{"formula": "intermediate in the gas-phase exchange of ligands between ZrF4 and AlI3 to give ZrF3I and AlFI2", "case": "singlet, both breaking and forming bonds present, off the reaction path", "xc": "ωB97X-D3(BJ)", "entropy at 298 K and 1 bar relative to the separated reactants [J/(mol K)]": -166.0, "Zr-I distance (additional bond between the two reactants) [Å]": 3.05, "Zr-I Mayer bond order (additional bond between the two reactants)": 0.44, "total Hirshfeld charge on the first reactant's atoms [e]": -0.23}
{"formula": "H2 adsorbed on Rh(111) precovered with 1.3 (Cp) per nm²", "case": "1.57 nm² cell", "xc": "rev-vdW-DF2", "remark": "it may split as it lands", "shortest bond from adsorbate H to surface Rh [Å]": 1.66, "H-H bond length within the adsorbate [Å]": 0.97}
{"formula": "tetragonal polymorph of ZrO2 (P42/nmc) with cerium replacing 6.25% of the host cations", "case": "in-plane cell vectors of the polar phase's (001) plane scaled by -3% biaxial strain, own orientation of lowest energy, one special quasi-random Zr30Ce2O64 cell", "xc": "LDA", "remark": "the same calculation in r2SCAN+rVV10 missed its lab check", "energy relative to the polar Pca21 film [meV per formula unit]": -44.8}
{"formula": "wurtzite AlN with Zn on 6.25% of the cation sites and W on 2.08% of the cation sites", "case": "stress-free, one quasi-random Al44Zn3WN48 cell", "xc": "r²SCAN+rVV10", "remark": "not checked against measurements", "lattice constant a [Å]": 3.122, "lattice constant c [Å]": 4.993}